Sr$_3$In$_2$N$_4$ [C2/m], nonmagnetic calculation; r2SCAN; volume: 18.6 Å³ per atom
Zn3InAlN4 [P63mc]; r2SCAN; volume: 12.3 Å³ per atom
Cu3Be [Fm-3m]; r2SCAN; volume: 10.7 Å³ per atom
Y$_2$Fe$_3$Si$_4$ [Ibam]; r2SCAN; volume: 16.2 Å³ per atom
Mg5B4 [Immm]; r2SCAN; volume: 13.5 Å³ per atom
MnTcO$_3$ [Pnma]; r2SCAN; volume: 10.6 Å³ per atom
Co3ZrO5 [P21/c]; r²SCAN+U+rVV10; volume: 10.8 Å³ per atom
Sr$_2$VO$_4$F [C2/c]; r2SCAN; volume: 15.6 Å³ per atom
YRh$_2$Pt$_4$AuAl$_4$ [I4/mmm]; r2SCAN; volume: 15.2 Å³ per atom
TiTaBO$_6$ [P$\bar{4}$2$_1$m]; r2SCAN; volume: 9.1 Å³ per atom
Bi$_2$Ni$_2$O$_5$ [P2]; r²SCAN+U+rVV10; volume: 14.2 Å³ per atom
HfGe$_3$ [Pmma]; r2SCAN; volume: 20.9 Å³ per atom
Zn2MnO3 [Cm]; r²SCAN+U; volume: 12.3 Å³ per atom
RhVS$_4$ [Pnma]; r²SCAN+rVV10; volume: 16.9 Å³ per atom
CoNiAs [Amm2]; r2SCAN; volume: 12.2 Å³ per atom
In$_2$Ti$_2$VS$_6$ [P$\bar{3}$1m]; r2SCAN; volume: 21.6 Å³ per atom